Crystal	Theory	Remark	kAF (T = 300 K) [W/m·K]	300 K thermal diffusivity [mm²/s]
Ag0.1Se0.9 glass	r2SCAN+rVV10	a learned potential made the glass; this method failed its lab check; its conductivities tend to be low	0.148	0.105
Sn0.79W0.13Ga0.08O2.09 glass	r2SCAN+rVV10	a learned potential made the glass; this method failed its lab check; its conductivities tend to be low	0.720	0.307
Si0.48B0.29H0.23 glass (2.258 g/cc)	r2SCAN+rVV10	a learned potential made the glass; this method failed its lab check; its conductivities tend to be low	0.601	0.306
In0.87W0.13O1.695 glass	r2SCAN+rVV10	a learned potential made the glass; this method failed its lab check; its conductivities tend to be low	0.745	0.304
Ti0.88Si0.12O2 glass	r2SCAN+rVV10	a learned potential made the glass; this method failed its lab check; its conductivities tend to be low	1.16	0.454
Ta0.77Ti0.16Nb0.07O2.42 glass	r2SCAN+rVV10	a learned potential made the glass; this method failed its lab check; its conductivities tend to be low	0.725	0.324
ZrO2-Ta2O5-Al2O3-Lu2O3 glass (13.5 mol% Ta2O5, 11 mol% Al2O3 and 4.5 mol% Lu2O3, balance ZrO2)	r2SCAN+rVV10	a learned potential made the glass; this method failed its lab check; its conductivities tend to be low	0.916	0.374
TiO2-HfO2-Al2O3 glass (37.9 mol% HfO2 and 18.3 mol% Al2O3, balance TiO2)	r2SCAN+rVV10	a learned potential made the glass; this method failed its lab check; its conductivities tend to be low	0.970	0.379
In0.77Sn0.18Zr0.05O1.615 glass	r2SCAN+rVV10	a learned potential made the glass; this method failed its lab check; its conductivities tend to be low	0.811	0.328
Al0.89Si0.11OxNy glass (N/(N+O) = 0.5)	r2SCAN+rVV10	a learned potential made the glass; this method failed its lab check; its conductivities tend to be low	1.51	0.642
ZnO-GeO2-WO3-Al2O3 glass (28.7 mol% GeO2, 17.4 mol% WO3 and 2.6 mol% Al2O3, balance ZnO)	r2SCAN+rVV10	a learned potential made the glass; this method failed its lab check; its conductivities tend to be low	0.620	0.266
Ge10S7Te83 glass	r2SCAN+rVV10	a learned potential made the glass; this method failed its lab check; its conductivities tend to be low	0.131	0.115
Bi2O3/TiO2-doped TeO2 glass (16.3 mol% Bi2O3 and 8.1 mol% TiO2)	r2SCAN+rVV10	a learned potential made the glass; this method failed its lab check; its conductivities tend to be low	0.477	0.235
ZnO-SiO2 glass (27 mol% SiO2, balance ZnO)	r2SCAN+rVV10	a learned potential made the glass; this method failed its lab check; its conductivities tend to be low	0.670	0.277
Ge46Se49Te5 glass	r2SCAN+rVV10	a learned potential made the glass; this method failed its lab check; its conductivities tend to be low	0.187	0.129
amorphous Ta50La25Nb25 oxide	r2SCAN+rVV10	a learned potential made the glass; this method failed its lab check; its conductivities tend to be low	0.662	0.305